r²SCAN predicts that Ba4BiO8Sb (space group Cmmm) (remark: without LO-TO splitting) has a highest zone-center phonon of 694 cm-1. LDA predicts that ZnAs2 (space group P-3m1) (on the lattice of HgAs2) has a density of states within about 0.2 eV of the Fermi level of 0.337 states/eV per atom and a mean Fermi velocity of 8.377 10⁵ m/s. LDA predicts that the Mn-Co-Sn compound MnCo2Sn (space group P4/mmm) has a theoretical band gap of 0.00 eV. r²SCAN predicts that B2FeO6Y (space group R-3) (remark: not the ground state) has a formation energy of -2.73 eV/atom.